r2SCAN run on tetragonal Ga2PN (P4/mmm) finished: unit cell dimension a = 3.354 Å, cell parameter along the c axis = 4.738 Å, density ρ = 5.747 g/cm3, mean NN distance = 2.369 Å, average distance d_avg from Ga to the 6 nearest atoms = 2.371 Å